Calculated properties

KBiCu2S3 in P-1 was studied in r2SCAN + SOC, where its band gap Eg including spin-orbit coupling (r2SCAN) equals 0.65 eV. Within r2SCAN, Mg2Sc3CrS8 in R-3m is found to have an in-plane (ab) hole effective mass of 1.0 m0 and a mh* (∥ c) of 4.3 m0. Within r2SCAN+rVV10, Y4AuTe2Se in P2/m is found to have a worst-axis ρ0λ of 41.3 ×10⁻¹⁶ Ω m². C6H12O2 in P-1 was studied in r2SCAN+rVV10 shifted to the HSE06 gap, where its direct absorption onset at α = 1 μm⁻¹ equals 7.19 eV, its calculated absorption onset energy minus bandgap equals 0.06 eV, its direct absorption onset at α = 10 μm⁻¹ equals 7.85 eV, its optical absorption coefficient for vertical transitions at a wavelength of 589 nm equals 0.00 per μm and its η_max of an ideal 0.5 μm thick solar cell (direct transitions only) equals 0.0 %. Ti3Pd2Sn3 in P-62m was studied in r2SCAN, where its plasma frequency equals 2.21 eV, its rms Fermi velocity ⟨v_F²⟩^(1/2) equals 2.65 ×10⁵ m/s, its product of resistivity and mean free path equals 28.5 ×10⁻¹⁶ Ω m², its minimum plasma frequency equals 2.00 eV, its maximum Drude plasma frequency equals 2.58 eV and its ρ × λ (best axis) equals 20.9 ×10⁻¹⁶ Ω m². CsPuF3 in C2/m was studied in r2SCAN, where its E_form equals -3.3 eV atom⁻¹. CaLaAg4Si4 in P4/mmm was studied in r2SCAN, where its average atomic basin volume of calcium from Bader analysis equals 13.9 Å³, its average atomic basin volume of lanthanum from Bader analysis equals 21.8 Å³, its average atomic basin volume of silver from Bader analysis equals 19.9 Å³ and its average atomic basin volume of silicon from Bader analysis equals 19.6 Å³. Sr2Ca3Mg in Cmmm was studied in r2SCAN, where its unscreened free-electron (Drude) plasma energy equals 2.69 eV, its energy of the lowest plasmon mode equals 8.46 eV, its −ε′/ε″ (633 nm) equals 1.9, its solar absorptivity of the opaque material equals 27 %, its T_vis of a 10 nm film equals 63 % and its width of the hyperbolic region equals 0.00 eV. LiNiScF6 in P42nm was studied in HSE06, where its max abs(m) in Ni atomic spheres equals 1.77 Bohr magnetons. Within r2SCAN, C10H8N8Pt in C2/c is found to have a band gap Eg neglecting spin-orbit coupling (r2SCAN) of 2.05 eV. Within r2SCAN shifted to the HSE06 gap, Gd2RuO6 in C2/c is found to have a n(589 nm) at 6° from the b axis of 2.44, a principal refractive index at 589 nm (axis inclined 11° to c) of 2.53 and a refractive index at 589 nm in a direction 28° from the a axis of 2.64. LiBrO4·3H2O in P63mc was studied in r2SCAN+rVV10, where its mh* (∥ c) equals 1.4 m0.